Within rev-vdW-DF2, orthorhombic Ge4SSe3 (Pmc21) (-3% strain along the [100] axis, no transverse cell relaxation) is found to have a mean distance to the nearest neighbour of 2.514 Å, a shortest distance from Se to its first shell of neighbours of 2.566 Å and a longest distance from Se to its first shell of neighbours of 2.613 Å.